Task: estimate the HSE06 + one-dimensional multiphonon theory result for a Zr atom occupying an Al lattice site (Zr_Al) in sapphire (Al2O3) (total magnetization (μB): 1 for q = 0, 2 for q = -1) (remark: depends on where the coupling is taken; such values missed their lab check badly, and real capture can be far faster).
Answer: σ_n(T = 300 K) for direct multiphonon capture of an electron at a defect of charge 0 2.3e-16 cm², σ_n(T = 150 K) for direct multiphonon capture of an electron at a defect of charge 0 3.3e-16 cm², σ_n(T = 450 K) for direct multiphonon capture of an electron at a defect of charge 0 1.9e-16 cm², electron capture coefficient C_n at room temperature by direct multiphonon capture, initial charge state 0 4.4e-09 cm³/s and activation energy of the electron capture cross-section near 300 K, charge state 0 -0.01 eV